Calculated properties

1. BaSr8Ca4 (I4/m): r2SCAN volume 53 A^3/atom
2. TiTe (I41md), neutral Te vacancy defect (VTe), 36-atom cell: r2SCAN avg. 1NN radial relaxation around the defect (+ outward, − inward) 0.022 Å, largest host-atom relaxation distance 0.072 Å
3. chalcopyrite CuInS2 (I-42d), Ta substituting for Cu, 1 in 8: r2SCAN substitution energy 2.8 eV
4. Hf3Ge2 (P4/mbm), (101) surface, 8.1 Å film: SevenNet-l3i5 (machine-learned potential) surface formation energy 1.7 J/m2
5. Co5Se8(0 0 1) surface (F-43m), 4.8 Å film: HSE06 (remark: doubtful: it includes the strain energy of another functional's geometry) surface formation energy 0.6 J/m2
6. wurtzite-stannite Cu2CdGeS4, Br-for-S substitution (BrS) (site 2 of 3), 1 in 16: PBEsol substitution energy 1.0 eV
7. WP2 (Cmc21), Fe substituting for W, 1 in 12: r²SCAN+rVV10 (remark: doubtful: it includes the strain energy of another functional's geometry) substitution energy 1.3 eV
8. In2Ga2As3Sb (Fmm2), Si substituting for Sb, 1 in 4: PET-OMat-S+D3(BJ) (machine-learned potential) substitution energy 0.7 eV